Task: estimate the r²SCAN result for a W dopant on a Ta site (site 4 of 4) in tantalum chromium carbide Ta4Cr2C3 (P3m1) (1 of 16 replaced).
Answer: lattice parameter a 3.039 Å, unit-cell edge length c 13.96 Å, average distance from the dopant site to its 3 nearest neighbors 2.139 Å and atomic volume change ΔΩ/Ω0 -0.530 %